{"formula": "gaseous HNsBu2", "case": "name: di-sec-butylamine", "xc": "binary-encounter-Bethe (BEB) theory on G0W0 levels//ωB97X-D3(BJ)", "remark": "not checked against measurements", "σ_ion (total, electron impact, 10 eV) [Å²]": 0.219, "σ_ion (total, electron impact, 12 eV) [Å²]": 0.629, "σ_ion (total, electron impact, 15 eV) [Å²]": 3.11, "σ_ion (total, electron impact, 20 eV) [Å²]": 9.04, "σ_ion (total, electron impact, 30 eV) [Å²]": 17.8, "σ_ion (total, electron impact, 50 eV) [Å²]": 24.8}
{"formula": "gaseous WCl4Br", "case": "name: bromotetrachlorotungsten", "xc": "binary-encounter-Bethe (BEB) theory on G0W0 levels//ωB97X-D3(BJ)", "remark": "not checked against measurements", "σ_ion (total, electron impact, 10 eV) [Å²]": 0.102, "σ_ion (total, electron impact, 12 eV) [Å²]": 0.669, "σ_ion (total, electron impact, 15 eV) [Å²]": 3.63, "σ_ion (total, electron impact, 20 eV) [Å²]": 9.49, "σ_ion (total, electron impact, 30 eV) [Å²]": 16.7, "σ_ion (total, electron impact, 50 eV) [Å²]": 22.0}
{"formula": "gaseous GeH2(OMe2)", "case": "name: (dimethyl ether)dihydridogermanium", "xc": "binary-encounter-Bethe (BEB) theory on G0W0 levels//ωB97X-D3(BJ)", "remark": "not checked against measurements", "σ_ion (total, electron impact, 10 eV) [Å²]": 0.670, "σ_ion (total, electron impact, 12 eV) [Å²]": 1.59, "σ_ion (total, electron impact, 15 eV) [Å²]": 3.10, "σ_ion (total, electron impact, 20 eV) [Å²]": 5.89, "σ_ion (total, electron impact, 30 eV) [Å²]": 9.78, "σ_ion (total, electron impact, 50 eV) [Å²]": 12.5}
{"formula": "gaseous In(acac)", "case": "name: (acetylacetonato)indium", "xc": "binary-encounter-Bethe (BEB) theory on Hartree-Fock orbitals with an ωB97M-V threshold", "remark": "not checked against measurements", "σ_ion (total, electron impact, 10 eV) [Å²]": 0.662, "σ_ion (total, electron impact, 12 eV) [Å²]": 1.53}
{"formula": "gaseous Si(allyl)(OMe)3", "case": "name: (allyl)trimethoxysilane", "xc": "binary-encounter-Bethe (BEB) theory on G0W0 levels//ωB97X-D3(BJ)", "remark": "not checked against measurements", "σ_ion (total, electron impact, 10 eV) [Å²]": 0.0933, "σ_ion (total, electron impact, 12 eV) [Å²]": 0.678, "σ_ion (total, electron impact, 15 eV) [Å²]": 2.80, "σ_ion (total, electron impact, 20 eV) [Å²]": 8.02, "σ_ion (total, electron impact, 30 eV) [Å²]": 16.1, "σ_ion (total, electron impact, 50 eV) [Å²]": 23.2}
{"formula": "gaseous AlH(OH)", "case": "name: hydrido(hydroxo)aluminium", "xc": "binary-encounter-Bethe (BEB) theory on G0W0 levels//ωB97X-D3(BJ)", "remark": "not checked against measurements", "σ_ion (total, electron impact, 10 eV) [Å²]": 0.302, "σ_ion (total, electron impact, 12 eV) [Å²]": 0.602, "σ_ion (total, electron impact, 15 eV) [Å²]": 1.43, "σ_ion (total, electron impact, 20 eV) [Å²]": 2.77, "σ_ion (total, electron impact, 30 eV) [Å²]": 4.42, "σ_ion (total, electron impact, 50 eV) [Å²]": 5.58}
{"formula": "gaseous SiH2(nPr)", "case": "name: dihydrido(propyl)silicon", "xc": "binary-encounter-Bethe (BEB) theory on G0W0 levels//ωB97X-D3(BJ)", "remark": "not checked against measurements", "σ_ion (total, electron impact, 10 eV) [Å²]": 0.277, "σ_ion (total, electron impact, 12 eV) [Å²]": 0.661, "σ_ion (total, electron impact, 15 eV) [Å²]": 2.21, "σ_ion (total, electron impact, 20 eV) [Å²]": 5.42, "σ_ion (total, electron impact, 30 eV) [Å²]": 9.87, "σ_ion (total, electron impact, 50 eV) [Å²]": 13.0}
{"formula": "gaseous Ru(C2Me2)(CO)4", "case": "name: (2-butyne)tetracarbonylruthenium", "xc": "binary-encounter-Bethe (BEB) theory on G0W0 levels//ωB97X-D3(BJ)", "remark": "not checked against measurements", "σ_ion (total, electron impact, 10 eV) [Å²]": 0.825, "σ_ion (total, electron impact, 12 eV) [Å²]": 2.20, "σ_ion (total, electron impact, 15 eV) [Å²]": 4.28, "σ_ion (total, electron impact, 20 eV) [Å²]": 9.95, "σ_ion (total, electron impact, 30 eV) [Å²]": 18.9, "σ_ion (total, electron impact, 50 eV) [Å²]": 26.5}
{"formula": "gaseous PbS2", "case": "name: lead disulfide", "xc": "binary-encounter-Bethe (BEB) theory on G0W0 levels//ωB97X-D3(BJ)", "remark": "not checked against measurements; too low, as an outer core shell is left out", "σ_ion (total, electron impact, 10 eV) [Å²]": 0.195, "σ_ion (total, electron impact, 12 eV) [Å²]": 1.53, "σ_ion (total, electron impact, 15 eV) [Å²]": 3.93, "σ_ion (total, electron impact, 20 eV) [Å²]": 7.03, "σ_ion (total, electron impact, 30 eV) [Å²]": 10.6, "σ_ion (total, electron impact, 50 eV) [Å²]": 12.4}